First-principles data

crystal & symmetry & method & remark & result \\
\hline
Ta$_2$WVC$_4$ & Pmm2 & DFT-r2SCAN & - & E$_{form}$ -0.2 eV atom⁻¹ \\
Mg$_2$Cu$_6$B & Fm$\bar{3}$m & PET-MAD-S 1.6 (machine-learned potential) & without LO-TO splitting & highest-frequency Γ mode without LO–TO splitting 566 cm-1 \\